gaseous HfO(OH) (name: hydroxooxohafnium) was studied in ωB97M-V//ωB97X-D3(BJ), where its weight of Hf-centered 6s orbitals in the vertical-ionization hole orbital equals 67 %, its weight of Hf-centered 5d orbitals in the vertical-ionization hole orbital equals 20 %, its hole-orbital weight outside the occupied free-atom shells (vertical ionization) equals 10 % and its root-mean-square orbital radius r_rms of the electron removed by vertical ionization equals 1.8 Å. Within ωB97M-V//ωB97X-D3(BJ), gaseous HfCl(OEt) (name: chloro(ethoxo)hafnium) (remark: the spin-orbit correction may lower a closed shell slightly too much) is found to have a weight of Hf-centered 6s orbitals in the vertical-ionization hole orbital of 65 %, a weight of Hf-centered 5d orbitals in the vertical-ionization hole orbital of 30 %, a hole-orbital weight outside the occupied free-atom shells (vertical ionization) of 4 % and a root-mean-square orbital radius r_rms of the electron removed by vertical ionization of 1.8 Å.